We ran r²SCAN on r²SCAN+rVV10 geometries on the reaction Si-C + HCl → Si-Cl + H-C of one molecule with one Si-C bond in hydrogenated amorphous silicon carbonitride (SiCN:H) with 39% H (modelled as Si36N22C28H54) (lowest found in a search over such bonds) (remark: the same calculation in r2SCAN+rVV10 missed its lab check on reaction energies; the glass is a bond-switching model) and found that its ΔE<sub>rxn</sub> (vs. free molecule + empty glass, negative = favourable) is -1.91 eV.